Calculated properties

1. indium aluminum phosphide (InAl₃P₄) (space group No. 215), Zr_In, ordered phase of the alloy: DD-RSH-CAM minimum Zr–P interatomic distance in charge state +1 2.51 Å, Zr displacement from the ideal lattice site, charge state +1 0.02 Å